First-principles data

At the r2SCAN level, a Ga atom (bonded to 4 O; 3.86 Å from the defect) at an O vacancy (charge +2; the missing O was bonded to 1 Ga and 2 Zn; nearest metals Zn at 1.9 Å, Ga at 2.1 Å, Zn at 2.6 Å, Zn at 2.8 Å and Zn at 3.3 Å) in InGaZnO4 (amorphous) (remark: such values missed their lab check; a learned potential made the glass) shows a quadrupole coupling C_Q of ⁷¹Ga of -24.7 MHz and a field-gradient asymmetry η of 0.32.